First-principles data

Fr$_{2}$GeB$_{4}$O$_{9}$ [No. 5] by HSE06 -> theoretical lowest direct bandgap 5.81 eV, theoretical band gap including spin-orbit coupling 5.79 eV, theoretical minimum direct band gap with spin-orbit coupling 5.81 eV
C5H4BrClCuN [P21/c] by r2SCAN+rVV10 -> theoretical lowest direct bandgap 1.85 eV
cerium diphosphide (CeP$_{2}$) [No. 9] by r²SCAN -> theoretical lowest direct bandgap 0.21 eV
Ag3(NO3)2(N3) [Cmc21] by HSE06 -> theoretical lowest direct bandgap 3.58 eV, theoretical band gap including spin-orbit coupling 3.53 eV
HgCs$_{2}$H$_{2}$Br$_{6}$ [No. 12] by HSE06 -> theoretical lowest direct bandgap 2.75 eV, theoretical band gap including spin-orbit coupling 2.61 eV, theoretical minimum direct band gap with spin-orbit coupling 2.72 eV
BaLa2O4 [C2/c] by HSE06 -> theoretical lowest direct bandgap 4.79 eV, theoretical band gap including spin-orbit coupling 4.71 eV
InRb$_{2}$Cs$_{3}$Br$_{6}$ [No. 12] by HSE06 -> theoretical lowest direct bandgap 4.08 eV, theoretical band gap including spin-orbit coupling 3.87 eV
Pr3CCl5 [C2/c] by HSE06 (remark: 4f levels left out) -> theoretical lowest direct bandgap 3.20 eV
ZnCu$_{2}$K$_{3}$F$_{9}$ [No. 164] by HSE06 -> theoretical lowest direct bandgap 3.21 eV
HgGe$_{2}$S$_{2}$ [No. 166] by HSE06 -> theoretical lowest direct bandgap 0.92 eV, theoretical band gap including spin-orbit coupling 0.43 eV, theoretical minimum direct band gap with spin-orbit coupling 0.91 eV
C$_{8}$H$_{5}$FeNO$_{2}$S [No. 11] by HSE06 -> theoretical lowest direct bandgap 4.08 eV, theoretical band gap including spin-orbit coupling 4.08 eV
NpRhNa$_{2}$Se$_{4}$ [No. 10] by HSE06 -> theoretical lowest direct bandgap 0.86 eV
PuCs$_{2}$O$_{2}$F$_{4}$ [No. 12] by HSE06 -> theoretical lowest direct bandgap 4.00 eV
U$_{2}$KCs$_{2}$O$_{7}$ [No. 63] by r2SCAN+U -> theoretical lowest direct bandgap 1.45 eV, theoretical band gap including spin-orbit coupling 1.15 eV
KBaAsS3 [P21/c] by HSE06 -> theoretical lowest direct bandgap 3.05 eV, theoretical band gap including spin-orbit coupling 2.99 eV
RbLiPdCl6 [P312] by r2SCAN+rVV10 -> theoretical lowest direct bandgap 1.80 eV
SnEu$_{2}$O$_{4}$ [No. 55] by HSE06 -> theoretical lowest direct bandgap 0.26 eV
La$_{5}$SrF$_{17}$ [No. 1] by HSE06 -> theoretical lowest direct bandgap 8.88 eV, theoretical band gap including spin-orbit coupling 8.80 eV
tin monoxide (SnO) [No. 87] by HSE06 -> theoretical lowest direct bandgap 1.86 eV, theoretical band gap including spin-orbit coupling 1.61 eV, theoretical minimum direct band gap with spin-orbit coupling 1.85 eV [experiment: SnO (P4/nmm): smallest direct gap = 2.27 eV, band gap = 0.7 eV (indirect, optical absorption)]
Ru$_{2}$Yb$_{5}$O$_{12}$ [No. 12] by HSE06 -> theoretical lowest direct bandgap 2.13 eV
Zn$_{2}$CdRb$_{2}$Se$_{4}$ [No. 12] by HSE06 -> theoretical lowest direct bandgap 2.34 eV, theoretical band gap including spin-orbit coupling 2.34 eV
yttrium fluoroselenide (YSeF) [No. 129] by HSE06 -> theoretical lowest direct bandgap 1.86 eV, theoretical band gap including spin-orbit coupling 1.70 eV, theoretical minimum direct band gap with spin-orbit coupling 1.70 eV
CeRb$_{2}$Cl$_{4}$F$_{2}$ [No. 12] by r2SCAN+rVV10 -> theoretical lowest direct bandgap 1.87 eV
EuGe(PO4)2 [C2/m] by HSE06 -> theoretical lowest direct bandgap 2.77 eV
PtLi$_{2}$I$_{6}$ [No. 148] by HSE06 -> theoretical lowest direct bandgap 2.10 eV, theoretical band gap including spin-orbit coupling 1.43 eV, theoretical minimum direct band gap with spin-orbit coupling 1.80 eV
KHg2SeBr8 [P-1] by r2SCAN+rVV10 -> theoretical lowest direct bandgap 0.74 eV, theoretical band gap including spin-orbit coupling 0.56 eV
C$_{17}$H$_{15}$ClO [No. 2] by r2SCAN+rVV10 -> theoretical lowest direct bandgap 2.21 eV
ZrSr$_{3}$Si$_{2}$O$_{9}$ [No. 14] by HSE06 -> theoretical lowest direct bandgap 6.29 eV, theoretical band gap including spin-orbit coupling 6.22 eV
CuAlS$_{2}$O$_{8}$ [No. 12] by HSE06 -> theoretical lowest direct bandgap 5.01 eV, theoretical band gap including spin-orbit coupling 4.82 eV
PaScS4 [C2/m, #12] by HSE06 -> theoretical lowest direct bandgap 2.38 eV, theoretical band gap including spin-orbit coupling 2.27 eV, theoretical minimum direct band gap with spin-orbit coupling 2.34 eV
Sr5Ga2As6 [Pbam] by HSE06 -> theoretical lowest direct bandgap 0.55 eV, theoretical band gap including spin-orbit coupling 0.53 eV, theoretical minimum direct band gap with spin-orbit coupling 0.53 eV
LiGeF$_{3}$ [No. 148] by HSE06 -> theoretical lowest direct bandgap 5.53 eV, theoretical band gap including spin-orbit coupling 4.49 eV